GdIBr2 (C2/m) by rev-vdW-DF2 -> ΔEf -1.74 eV atom⁻¹
pyrophanite (MnTiO3), (0001) surface plane, on: anion, u: Ti 3.4 by r²SCAN+U with 3.4 eV on Ti -> adsorption energy of atomic hydrogen on a surface anion 0.51 eV
Ir3Zn (R-3m) by DFT (PBEsol) -> D_calc 19.20 g/cm^3, ΔE vs. competing phases 44 meV per atom, total DOS at the Fermi energy 0.89 per eV per atom
YMgPd (P-62m), (0001) surface plane by r2SCAN meta-GGA -> surface energy γ 1.13 J m-2
Sc5SbTe4 (I4/m), (110) surface plane by r2SCAN meta-GGA -> r2SCAN E_ads(H2, molecular) -0.23 eV
SbSe2 (C2/m) by DD-RSH-CAM with spin-orbit coupling -> theoretical DD-RSH-CAM minimum direct gap minus fundamental gap 0.11 eV
KNdTe2 (R-3m) by derived from HSE06, and from the study of doping limits (r²SCAN+rVV10, against HSE06's band edges) -> energy difference between the n-type and p-type doping limits 2.51 eV
monoclinic KHoW2O8 by HSE06 hybrid DFT -> mean atomic volume 13.1 Å³ per atom